Computed values

| formula | space group | theory | remark | electron effective mass [m_e] |
|---|---|---|---|---|
| O$_{6}$Si$_{2}$Ti | C222 | DFT (r2SCAN) | doubtful | 3.61 |